{"formula": "theta-Al2O3", "case": "gallium substitutional on aluminum adjacent to an oxygen-site vacancy, charge -1, spin 1/2, on the Al site with 4 O at a mean 1.77 Å and the O site with 3 Al at a mean 1.79 Å, about C1 symmetry, nucleus: Ga with 3 O at 1.91 to 1.99 Å and 1 Al at 2.42 Å, part of the defect, 3.11 Å from the atom with the most spin", "xc": "DD-PBE0 on HSE06 geometries", "remark": "the isotropic part lacks core polarization", "isotropic hf interaction constant a of ⁶⁹Ga [MHz]": 1937, "⁶⁹Ga anisotropic hyperfine parameter b (A∥ = a + 2b) [MHz]": 43.2}
{"formula": "α-quartz SiO2", "sg": "P3_221", "case": "magnesium substitutional on silicon adjacent to an interstitial lithium atom, charge -1, atom: Mg with 4 O at 1.86 to 1.95 Å, part of the defect", "xc": "r2SCAN meta-GGA", "ground-state Bader charge of Mg [e]": 1.67}
{"formula": "oxygen vacancy in amorphous In–Ga–Sn–O (In:Ga:Sn = 4:1:1)", "case": "per-site values, averaged", "xc": "r2SCAN meta-GGA", "remark": "a learned potential made the glass; probably too shallow; leaves out levels buried in the valence band, so may be too shallow; some of its traps are shallow in r2SCAN, and may ionise in a larger cell", "position of the filled Kohn-Sham defect state relative to the CBM, q = 0 [eV]": -0.43}
{"formula": "HfSiO4", "sg": "I41/amd", "case": "P on Si's site next to Y on Hf's site, charge -2, atom: O with 1 P at 1.57 Å, 1 Y at 2.25 Å and 1 Hf at 2.26 Å, 1.5 Å from the defect", "xc": "PBEsol ΔSCF on r²SCAN geometries", "remark": "such values missed their lab check", "O 1s core-electron binding energy shift (ΔCEBE) relative to the pristine lattice [eV]": -0.54}
{"formula": "TaN", "sg": "P-62m", "case": "nickel substitutional on nitrogen", "xc": "PBEsol on r²SCAN geometries", "remark": "not checked against measurements; may not be converged with the cell's size", "solution energy of Ni relative to bulk Ni and N2 [eV]": 6.33}
{"formula": "rearranged form of amorphous HfO2 with F, then modified (added HF: 0.8 per nm²)", "case": "recoil ejection of OH from the surface, single trajectory, recoil energy 11.13 eV, whole OH group kicked along the outward surface normal, 2 O–Hf bonds to the surface, group's O atom 2.52 Å below the topmost atom, 1.19 nm² cell, 0 K", "xc": "r²SCAN molecular dynamics", "remark": "a learned potential made the glass", "OH height at 50.85 fs relative to its initial position [Å]": 3.51, "OH height at 64.22 fs relative to its initial position [Å]": 4.03}
{"formula": "vacuum-separated Hf0.5Zr0.5O2 (011) slab containing 8 cation planes and constructed from the non-centrosymmetric orthorhombic structure (space group Pca2_1)", "case": "polar axis [001], Hf planes alternating with Zr planes, NH-for-O substitution at a coverage of 3 per 37 Å² on each surface", "xc": "one-shot HSE06 on r²SCAN+rVV10 orbitals and geometries", "remark": "not checked against measurements; it may have no barrier to the lower form; sensitive to the arrangement of H; only metastable; the k-mesh can miss a band edge", "EA (bulk band edge, negative polar face) [eV]": 0.59}
{"formula": "fluorinated ZnO(10-10) surface of wurtzite, 11.9 F per nm²", "case": "F atom (bonded to C; one of 6 alike) of intact adsorbed hexafluoroacetylacetone (enol), θ = 0.75 nm⁻²", "xc": "PBEsol ΔSCF on r²SCAN+rVV10 geometries", "remark": "not checked against measurements; the surface is metastable, as it has a lower form; at best metastable, as a reacted form is lower; a bond of the surface opens", "core-level F 1s binding-energy shift relative to F bonded to C in gaseous Hhfac, a mean over 6 such atoms [eV]": -0.06}
{"formula": "atomic sulfur incorporated interstitially just below the (100)-oriented Pd surface", "case": "energetically most favourable site up to 2.15 Å into the slab, at 1.6 S atoms per square nanometre", "xc": "r²SCAN+rVV10 on rescaled rev-vdW-DF2 geometries", "remark": "the same calculation in rev-vdW-DF2 missed its lab check on pure metals; a host atom moved far off its site", "S absorption energy relative to H2S(g) − H2(g) (negative if exothermic) [eV]": -0.37, "energy relative to adsorbed S [eV]": 2.28}
{"formula": "non-crystalline In-Ga oxide of metal composition In:Ga = 3:1", "case": "O atom (bonded to 3 In; 3.29 Å from the defect) at an O vacancy (charge +2; the missing O was bonded to 2 In and 1 Ga; nearest metals Ga at 2.1 Å, In at 2.5 Å, In at 2.7 Å, In at 3.1 Å and In at 3.2 Å)", "xc": "LAK on r²SCAN geometries", "remark": "such values missed their lab check; a learned potential made the glass", "C_Q(¹⁷O) [MHz]": 2.86}
{"formula": "AlN(0001) with 3/4 ML of F (1 ML = one per top-layer Al atom)", "case": "C atom (in C2H5Zn; bonded to 3 H and C) of reacted ZnEt2 (split into C2H5Zn (on F) and C2H5 (on Al)), θ = 1.00 nm⁻²", "xc": "r²SCAN ΔSCF on r²SCAN+rVV10 geometries", "remark": "its lab check passed, but had no case like this; the slab has an unscreened polarization field; the slab's own field lowers the top's lines by roughly 0.55 eV against the substrate's; other products may be lower", "BE(C 1s) relative to E_vac of the surface prior to adsorption (single-line experimental calibration) [eV]": 289.41}
{"formula": "gas-phase reaction of the precursor Ir(hfac)(CO)2 with the co-reactant SiH4, giving IrH(SiH3)(hfac)(CO)2 by oxidative addition", "case": "hfac: hexafluoroacetylacetonate", "xc": "ωB97X-D3(BJ)", "charge on the iridium centre in the product by Hirshfeld partitioning [e]": 0.13}
{"formula": "amorphous In-Ga-Zn-O (In:Ga:Zn = 2:3:1)", "case": "O atom (bonded to 2 In and 1 Ga; 2.94 Å from the defect) at an O vacancy holding one H (charge -1; as H on metal; the missing O was bonded to 1 In and 2 Ga; nearest metals Ga at 1.7 Å, In at 1.8 Å, Ga at 2.1 Å, Ga at 3.0 Å and Ga at 3.5 Å)", "xc": "r2SCAN meta-GGA", "remark": "such values missed their lab check; a learned potential made the glass; the structure isn't a minimum in HSE06; metals trap two of the electrons, and in HSE06 such forms are almost never as stable as charge +1; includes a lasting rearrangement of the glass", "C_Q(¹⁷O) [MHz]": 5.63, "η (EFG)": 0.32}
{"formula": "hexagonal BN", "case": "boron on the nitrogen site adjacent to an interstitial hydrogen atom, at the measured lattice, charge 0, Cs symmetry, local vibrational mode: the only one, mainly a stretch of B-H", "xc": "RPBE", "harmonic frequency [cm-1]": 2327}
{"formula": "dissociation of adsorbed cyclo[CH2CH2CHCHCH] into adsorbed CpH and H on the Al/Ru-terminated RuAl(110) surface", "xc": "harmonic transition-state theory on RPBE//rev-vdW-DF2", "log₁₀ of the forward rate constant k_f (s⁻¹) at 200 °C": 11.2, "log₁₀ of the forward rate constant k_f (s⁻¹) at 300 °C": 11.4, "log₁₀ of the forward rate constant k_f (s⁻¹) at 400 °C": 11.7, "log10 of the site-normalized backward rate constant in s⁻¹ at unit coverages, 300 °C": 7.6}
{"formula": "m-ZrO2", "case": "niobium substitutional on zirconium adjacent to an interstitial fluorine atom, charge -2, spin 1, about C1 symmetry, nucleus: Zr with 7 O at 2.03 to 2.30 Å, 3.39 Å from the atom with the most spin", "xc": "DD-PBE0 on HSE06 geometries", "remark": "not checked against measurements; the sign means little, as η is near 1", "⁹¹Zr quadrupole coupling constant C_Q [MHz]": 34.2}
{"formula": "interstitial O in amorphous In-Ga-Zn oxide (In:Ga:Zn = 2:1:3)", "case": "at a site where it rests at charge 0 as a peroxide ion, with O bonded to Zn at 1.98 Å, Zn at 2.06 Å, Zn at 2.07 Å, and O bonded to Zn at 1.92 Å, In at 2.20 Å, Fermi level at the conduction band minimum, against ½O2", "xc": "r2SCAN meta-GGA", "remark": "a learned potential made the glass; not checked against measurements, and a related check on crystals missed; one site in one model", "defect formation energy, q = 0 [eV]": 0.50, "defect formation energy, q = -2 [eV]": -0.85}
{"formula": "bare W(110)", "case": "F atom (in F4W; bonded to W) of the adsorbed product of the step WF5* → WF4* + F* (earlier: WF6 dissociates at its bond to F), coverage 0.88 per nm²", "xc": "r²SCAN+rVV10", "remark": "the product may have lower forms", "interatomic distance between bonded F and W atoms [Å]": 1.85, "height above the topmost non-hydrogen atom of the adsorbate-free surface [Å]": 3.2}
{"formula": "the gas-phase ligand exchange Mo(N(CH3)2)4 + Si2H6 → MoH(N(CH3)2)3 + CH3N(CH3)SiH2SiH3", "xc": "PW6B95-D3(BJ)//ωB97X-D3(BJ) (ωB97X-V for some structures)", "remark": "not checked against measurements", "TS enthalpy at 298 K vs. separated reactants (triplet path, step 2 of 2) [kJ/mol]": 35.3}
{"formula": "a (101) superlattice of rutile TiO2 and SnO2", "case": "1 and 3 cation planes in turn, stress-free, space group Pc, the ideal rutile cell's axes", "xc": "r²SCAN+rVV10", "remark": "not checked against measurements; undoped rutile TiO2 comes out much too soft", "site-averaged Ti polar displacement δ_a [Å]": 0.124, "average polar displacement of Ti along b [Å]": 0.000, "site-averaged Ti polar displacement δ_c [Å]": 0.058, "ionic polarisation using formal charges [μC/cm²]": 6.6}
{"formula": "Cl_ad on the Si-terminated NbSi2(10-12) slab already carrying 13.7 O adatoms per nm²", "case": "surface cell area 1.53 nm²", "xc": "rev-vdW-DF2", "remark": "this method missed its lab check on clean surfaces; the surface itself rearranges; the layer rearranges into a lower form than its reference; the layer has a lower arrangement that the search missed; may include a further rebuilding of the surface", "E_ad (negative = bound) [eV]": -4.36}
{"formula": "AlSc", "sg": "Pm-3m", "case": "osmium diffusion by exchange with a vacancy, Os_Sc + V_Sc start, lowest-energy pair with Os on the Al site, rich limits from the elemental phases or spontaneous vacancy formation, competing phases ignored", "xc": "r2SCAN meta-GGA", "remark": "this method missed its lab check; diffusion in real samples may be far faster", "diffusion activation energy at the equilibrium vacancy concentration under Sc-rich conditions [eV]": 2.42, "diffusion activation energy at the equilibrium vacancy concentration under Al-rich conditions [eV]": 1.43}
{"formula": "isolated Cu adatom on Al(111) under 3% biaxial tensile strain", "xc": "r²SCAN+rVV10", "remark": "not checked against measurements", "adatom migration barrier for hopping in the most favorable direction [eV]": 0.050, "activation barrier for atomic exchange between the adatom and the surface layer [eV]": 0.231}
{"formula": "(111)-oriented BaTiO3/BaZrO3 perovskite superlattice", "case": "2 and 2 cation planes in turn, stress-free, space group Cm", "xc": "r²SCAN+rVV10", "remark": "not checked against measurements", "greatest distance of any O atom from its ideal site [Å]": 0.10}